Calculated properties

[ωB97M-V//ωB97X-D3(BJ)] gaseous GeMe(tBu), name: (tert-butyl)(methyl)germanium (remark: not checked against measurements): adiabatic electron affinity = 0.67 eV
[r²SCAN on r²SCAN+rVV10 geometries] 1 ML H(fcc)/Ru(0001), N atom (in C8H25N4Ti, which has no bond to the surface; bonded to H, 2 C and Ti) of reacted Ti(NMe2)4 (turned into C8H25N4Ti (with H from the slab, with no bond to the surface)), surface coverage 0.99 nm⁻² (remark: other products may be lower): Bader charge of N (ground state) = -1.23 e
[r²SCAN] Mg/Zr co-substituted wurtzite GaN with cation-site fractions of 16.7% Mg and 16.7% Zr, (0001) film, biaxial strain ε = -2%, one quasi-random cation arrangement in a Ga32Mg8Zr8N48 cell (remark: not checked against measurements): longitudinal sound speed along c at open circuit = 7.38 km/s
[r²SCAN] Mg/Hf co-substituted wurtzite AlN with cation-site fractions of 25% Mg and 25% Hf, zero pressure, one Al24Mg12Hf12N48 SQS (remark: the same calculation in r2SCAN+rVV10 missed its lab check): optical permittivity perpendicular to c = 4.96, optical permittivity along c = 5.25
[ωB97M-V/C-PCM//B3LYP-D4] HF attack on a Si(OSiH3)2F-OSiH3 cluster representing SiO2 with Si–O bond rupture in aqueous medium, plus 3 explicit H2O, etchant conc. 1 M, proceeding associatively (remark: this method missed its lab check; the change with temperature is unreliable): log10 of the Eyring rate per bond in s⁻¹ (80 °C, 1 mol/L of etchant) = 3.5
[GGA-PBEsol] polar orthorhombic (Pca2_1) Hf0.5Zr0.5O2, Ge on 3.12% of cation sites, uncompensated O vacancies on 1.56% of O sites, stress-free, one Zr16Hf15GeO63 SQS, homogeneous ferroelectric reversal along the tetragonal-mediated path (remark: not checked against measurements): switching barrier = 46.8 meV per formula unit, energy of the reversed state relative to the start, with the dopants left in place = 27.0 meV per formula unit, spontaneous polarization (half the charge switched along c) = 49.1 μC/cm²
[rev-vdW-DF2 on r²SCAN+rVV10 geometries] non-crystalline Zn2SiO4, reaction Si-O + HF → Si-F + H-O of one molecule with one Si-O bond, minimum over the sampled bonds of this type (remark: the same calculation in r2SCAN+rVV10 missed its lab check on reaction energies; a learned potential made the glass; the search is unsure in glasses with a metal): reaction energy (from the free gas and the empty glass, negative if favourable) = -0.88 eV
[transition-state theory on rev-vdW-DF2//r²SCAN+rVV10] bare Cu(111), reaction Ru(EtCp)(NC4H4) → Ru(NC4H4)* + EtCp* (Ru(EtCp)(NC4H4) = (ethylcyclopentadienyl)(pyrrolyl)ruthenium), 0.88 nm² cell, gas at 10 Pa (remark: this method missed its lab check on sticking probabilities; a lower, reacted state exists; crowded by its periodic images; the product can fall back, so it assumes a further step that takes 1 s; the saddle may be that of another motion; with estimated vibrations): log10 of the net rate per site in s⁻¹, ignoring competing reactions (150 °C) = -16.0, log10 of the net rate per site in s⁻¹, ignoring competing reactions (250 °C) = -13.3, log10 of the net rate per site in s⁻¹, ignoring competing reactions (350 °C) = -13.1, log10 of the net rate per site in s⁻¹, ignoring competing reactions (450 °C) = -13.1
[harmonic transition-state theory on RPBE//rev-vdW-DF2] the reaction Mo(acac)3* → Mo(acac)2* + acac* on Mo(110), acac: acetylacetonate (remark: the barrier may be too low, as DFT didn't follow the whole path; an earlier saddle may be higher): log10 of the forward rate constant in s⁻¹ (200 °C) = -3.8, log10 of the forward rate constant in s⁻¹ (300 °C) = -0.8, log10 of the forward rate constant in s⁻¹ (400 °C) = 1.3, log10 of the backward rate constant in s⁻¹ (300 °C, per site at unit coverages) = -5.7, log10 of the reaction probability per collision from the gas (300 °C) = -6.2
[optB88-vdW on rev-vdW-DF2 geometries] pristine W(110), ordered monolayer of the carboxylic acid C3H6O2 (R-COOH → RCOO* + ½ H2, R = ethyl), packing density 4.04 molecules/nm², 2 per supercell (remark: this kind of calculation missed its lab check; such changes were mostly too negative; noisy by about 0.05 eV): change in work function on coating = -1.87 eV
[HSE06 ΔSCF on r²SCAN geometries] rutile GeO2 [P4_2/mnm], N-vacancy pair (N_{O}–V_{O}), charge +1, atom: N with 3 Ge at 1.79 to 1.93 Å, part of the defect (remark: such values missed their lab check): core-level N 1s binding-energy shift (relative to N on O's site at charge -1) = 1.55 eV
[r²SCAN on HSE06 geometries] HfSiO4 [I41/amd], N on O's site, charge +2, spin 1/2, about C1 symmetry, nucleus: O with 1 Si at 1.60 Å and 2 Hf at 2.14 to 2.33 Å, 2.48 Å from the atom with the most spin (remark: a lower, rearranged state exists): quadrupole coupling eQVzz/h of ¹⁷O = -2.76 MHz, net spin on the atom (in its Voronoi cell) = 0.059 electrons
[DD-PBE0 on HSE06 geometries] monoclinic HfO2, Co-on-Hf substitution (Co_{Hf}), charge -2, spin 3/2, about C1 symmetry, nucleus: Co with 6 O at 2.06 to 2.29 Å, part of the defect and with the most spin (remark: transition-metal guests' couplings missed their lab check; the orbital term is left out, and may be large): isotropic ⁵⁹Co hyperfine coupling a = -173 MHz, axial ⁵⁹Co hyperfine coupling b (A∥ = a + 2b) = 16.3 MHz
[scalar-relativistic LDA] an isolated pair of neutral He and Co atoms, lowest electronic state found, relative to the separate atoms (remark: not checked against measurements): interaction energy (0.25 Å apart) = 757.2 eV, interaction energy (0.3 Å apart) = 489.8 eV, interaction energy (0.35 Å apart) = 327.8 eV, interaction energy (0.4 Å apart) = 226.4 eV, interaction energy (0.45 Å apart) = 160.9 eV, interaction energy (0.5 Å apart) = 117.2 eV
[HSE06-D3(BJ)//r²SCAN+rVV10] OH-terminated amorphous InGaZnO4 (6.9 OH nm⁻²), reaction [C4H9S]* + MoO2Cl2 → Cl* + [C4H9S]MoO2Cl at a full inhibitor layer of butanethiol (bound by BuSH + OH* → C4H9S* + H2O; 5.2 per nm²), 1.16 nm² of surface per supercell (remark: not checked against measurements; one patch of a glass that a learned potential made; the slab has a lower form; the top may be a constrained point on the way into the layer): transition-state energy (relative to the separated reactants) = -0.23 eV
[LAK on r²SCAN geometries] amorphous 2:1:1 indium-gallium-zinc oxide, O atom (bonded to 1 In, 1 Ga and 1 Zn; to 2 In, 1 Ga and 1 Zn without the defect; 2.46 Å from the defect) at an O vacancy holding one H (charge +1; as H on metal; the missing O was bonded to 1 In, 1 Ga and 1 Zn; nearest metals Ga at 1.7 Å, Zn at 2.1 Å, In at 2.1 Å, In at 3.6 Å and In at 3.8 Å) (remark: such values missed their lab check; a learned potential made the glass): quadrupole coupling C_Q of ¹⁷O = 4.12 MHz
[ωB97M-V/SMD//B3LYP-D4] the aqueous cleavage of the Sn-O bond of Sn(OH)3-OSn(OH)3 (a cluster model of SnO2) by HF, 4 further explicit waters, etchant at 1 mol/L, a path on which the metal first binds the new group (remark: this method missed its lab check; includes the metal's uptake of water; the metal may hold too few waters; forms with a further bridge, which can be much lower, were left out): Gibbs energy of the reactant complex relative to the separated reactants (25 °C) = -104.9 kJ/mol, Gibbs energy of the first transition state relative to the separated reactants (Sn-F forms and H transfer, 25 °C) = -66.9 kJ/mol, Gibbs energy of the intermediate relative to the separated reactants (with the bond whole and a new group other than water on the metal, 25 °C) = -131.8 kJ/mol, Gibbs energy of the second transition state relative to the separated reactants (Sn-O breaks, 25 °C) = -75.6 kJ/mol, Gibbs energy of the product complex relative to the separated reactants (25 °C) = -87.6 kJ/mol
[PBEsol on HSE06 geometries] α-quartz SiO2, B-Cu pair (B_{Si}–Cu_{i}), charge +1, spin 1/2, about C1 symmetry, nucleus: Cu with 3 O at 1.84 to 2.00 Å and 1 B at 2.53 Å, part of the defect and with the most spin (remark: not checked against measurements): quadrupole coupling eQVzz/h of ⁶³Cu = 59.1 MHz
[RPBE//r²SCAN+rVV10] CdF2 (bulk) [Fm-3m], etch reaction CdF2(s) + 2 CH4(g) → Cd(CH3)2(g) + 2 HF(g) (remark: only r2SCAN+rVV10 has a lab check's verdict): overall reaction energy per atom removed = 2.95 eV
[r²SCAN molecular dynamics] hydrogen-terminated silicon (100)-(2×1) with singly capped dimer atoms, modified by adding 2.5 × 10¹⁴ cm⁻² of HCl, recoil ejection of H from the surface, 4.171 eV primary knock-on atom H, 0.32 Å deeper than the outermost atom, 1 H–Si bond to the slab, directed along the normal toward vacuum, 1.18 nm² cell, 0 K, one simulation: greatest force pulling the H back = 2.88 eV/Å, rise of the H at the greatest force = 0.97 Å, angle of its flight from the normal (as the H comes clear) = 39 degrees, kinetic energy of its lateral motion (as the H comes clear) = 0.14 eV, kinetic energy of the slab (as the H comes clear) = 0.09 eV, largest displacement in the slab (as the H comes clear) = 0.15 Å
[ωB97M-V//PBE0-D3(BJ)] the gas-phase reaction Ca(Me-amd)2 → Ca(Me-amd) + Me-amd, Me-amd: N,N'-dimethylacetamidinato (remark: not checked against measurements): bond dissociation enthalpy at 298 K = 426.7 kJ/mol, Gibbs energy of reaction at 298 K and 1 bar = 370 kJ/mol, Gibbs energy of reaction at 500 K and 1 bar = 328 kJ/mol, Gibbs energy of reaction at 700 K and 1 bar = 288 kJ/mol
[LC-ωPBE-D3(BJ)/SMD//B3LYP-D4] HCl attack on a Ge(OH)2F-OGe(OH)3 cluster representing GeO2 with Ge–O bond rupture in aqueous medium, explicit solvation by 3 extra waters, 1 molar etchant in preassociated form, associative channel (remark: this method missed its lab check): Gibbs energy of the product complex relative to the separated reactants (25 °C) = 5.4 kJ/mol
[RPBE on r²SCAN+rVV10 geometries] one Bi atom on free-standing monolayer 1H-MoS2 with one S vacancy in the upper face (remark: the same calculation in r2SCAN+rVV10 missed its lab check): binding energy (at its deepest site, against the free atom, positive if bound) = 2.06 eV, energy relative to the free atom (at the transition state for passing through) = 6.19 eV, energy relative to an adatom on the pristine sheet (at its deepest site) = -2.12 eV, energy relative to an adatom on the pristine sheet (at the transition state for passing through) = 6.14 eV
[r²SCAN+rVV10 + harmonic transition-state theory on rescaled rev-vdW-DF2 geometries and vibrations] S migration toward the interior of θ-CuAl2 at its Al-terminated (001) surface, 1.4 S atoms/nm², from its most stable site on the surface to that 2.15 to 5 Å deep (remark: not checked against measurements; rough, as the saddle is mainly a motion of other atoms): log10 of the rate constant in s⁻¹ (200 °C) = -31.5, log10 of the rate constant in s⁻¹ (300 °C) = -23.8, log10 of the rate constant in s⁻¹ (400 °C) = -18.4
[r²SCAN+rVV10] parallel-stacked bilayer BN sliding from the Ab Bc to the Ab Ca configuration, P_⊥ = 4 GPa, sites bottom → top, anions uppercase (remark: not checked against measurements): energy of a shear domain wall (Frenkel-Kontorova model) = 1.077 eV/nm, energy of a tensile domain wall (Frenkel-Kontorova model) = 1.716 eV/nm, width of a tensile domain wall (Frenkel-Kontorova model) = 7.59 nm
[HSE] Cr_Zr defect in a free-standing 1T-ZrSe2 monolayer (remark: depends on the cell's size; a hybrid suits the metal reservoir poorly; a lower bound, as the guest's own compounds aren't counted; not checked against measurements): formation energy when neutral (Zr-rich, with Cr from bcc Cr) = 3.19 eV, formation energy when neutral (Se-rich, with Cr from bcc Cr) = -1.51 eV
[rev-vdW-DF2] MeOH adsorbed on bare θ-TaN(0001), ending in Ta, coverage 1.12 per nm², reacted: split into CH3O (on Ta) and H (on Ta), 1 O-H bond opened (remark: the same calculation in r2SCAN+rVV10 missed its lab check; the surface is metastable, as it has a lower form; other products may be lower): reactive adsorption energy from the gas (negative if exothermic) = -3.47 eV
[r²SCAN-D4//ωB97X-D3(BJ)] the gas-phase dissociative ionization e⁻ + MoCl(CO)2 → MoCl(CO) + CO⁺ + 2 e⁻ (remark: not checked against measurements; a ground state's spin is unsure): thermochemical threshold energy at 0 K = 15.36 eV
[r²SCAN on r²SCAN+rVV10 geometries] clean (-111)-oriented monoclinic ZrO2 surface, surface Zr atom (bonded to 6 O and H, and to C of the adsorbate; 1.5 Å below the adsorbate-free surface's top heavy atom) beside intact adsorbed Hf(NEtMe)4, surface coverage 0.75 nm⁻²: Bader charge of Zr (ground state) = 2.61 e
[r²SCAN+rVV10] monoclinic ZrO2, space group P21/c, doped with magnesium (3.12% of cation sites) and containing 1.56% compensating oxygen vacancies, on a (001) polar-phase template at +2% epitaxial strain, in its own energetically favored orientation, one Zr31MgO63 quasirandom configuration: volume per cation site = 35.18 Å³, mean in-plane stress (positive if tensile) = 0.2 GPa
[ωB97M(2)//PBE0-D3(BJ)] gas-phase reaction La(NEt2)3 + NH3 → La(NH2)(NEt2)2 + HNEt2 (remark: not checked against measurements; the saddle lies below the separated products; the reactants first form a complex; the barrier from the reactants' complex may be much higher): activation enthalpy at 298 K (one step, from separated reactants) = -39.1 kJ/mol
[HSE] CuAu-I ordered InGaAs2 [P-4m2], vacancy of Ga, an ordered alloy, in its lowest form at each charge (remark: not checked against measurements): change in formation energy at a hydrostatic volume change of -1.5% (charge -3, Fermi level at the valence band top) = -92 meV, change in formation energy at -2% biaxial strain in the (001) plane (charge -3, Fermi level at the valence band top) = -326 meV, change in formation energy at -1% strain under uniaxial stress along [100] of the tetragonal cell in the most favourable orientation (charge -3, Fermi level at the valence band top) = -186 meV, change in formation energy at +1% strain under uniaxial stress along [100] of the tetragonal cell in the most favourable orientation (charge -3, Fermi level at the valence band top) = -50 meV